First-principles data

[r²SCAN] Al3PdZr3Ge2 (No. 189): L* value = 77, a* coordinate in CIELAB color space = 3, CIE 1976 b* coordinate = 5, C* = 6
[r²SCAN] low-temperature libethenite (Cu2PO5H): electron DOS mass mde = 8.1 m₀, effective density of states in the conduction band at 300 K = 5.8e+20 per cm³, energy separation to the next conduction band of the same spin = 0.00 eV, hole effective mass = 6.7 m₀, valence band DOS mass = 5.9 m₀, valence band effective density of states Nv at 300 K = 3.6e+20 per cm³